Within ωB97M-V/C-PCM//B3LYP-D4, the aqueous cleavage of the Si-C bond of Si(OH)F2-CH3 (a cluster model of a low-k organosilicate) by OH⁻ (3 further explicit waters, etchant at 1 mol/L, associative path) (remark: this method missed its lab check) is found to have a Gibbs free energy barrier at 25 °C (largest rise from the reactants or any preceding minimum) of 147.6 kJ/mol and a log10 of the reaction rate per bond in 1/s from the Eyring equation at 25 °C with 1 M etchant of -13.1.

Within r2SCAN-D4//ωB97X-D3(BJ), the gas-phase dissociative electron attachment e⁻ + ZrMeF3 → ZrF3 + CH3⁻ (remark: not checked against measurements) is found to have a 0 K thermochemical threshold energy of 3.10 eV.

A boron dopant on a hafnium site (B$_\text{Hf}$) in zircon-type HfSiO$_{4}$ was studied in r2SCAN, where its minimum B–O interatomic distance in charge state +3 equals 1.38 angstrom, its off-center displacement of B (charge state +3) equals 1.43 angstrom, its minimum B–O interatomic distance in charge state +2 equals 1.38 angstrom, its off-center displacement of B (charge state +2) equals 1.45 angstrom, its minimum B–O interatomic distance in charge state 0 equals 1.38 angstrom and its off-center displacement of B (charge state 0) equals 1.42 angstrom.

Within optB88-vdW//r2SCAN+rVV10, an inhibitor layer of butanoic acid (bound by nPrCOOH + NH2* → C4H7O2* + NH3) on NH$_{2}$/NH-terminated amorphous Si$_{3}$N$_{4}$ (4.3 NH$_{2}$/nm², 4.3 NH/nm²) (1.16 nm² cell) (remark: r2SCAN+rVV10 missed its lab check on layers' densities and losses; one patch of a glass that a learned potential made; the slab has a lower form) is found to have an incremental reaction energy per molecule from 0 to 0.9 molecules per nm² of -0.98 eV, an incremental reaction energy per molecule from 0.9 to 1.7 molecules per nm² of -0.79 eV, an incremental reaction energy per molecule from 1.7 to 2.6 molecules per nm² of -0.79 eV, an incremental reaction energy per molecule from 2.6 to 3.4 molecules per nm² of -0.60 eV and an incremental reaction energy per molecule from 3.4 to 4.3 molecules per nm² of -0.76 eV.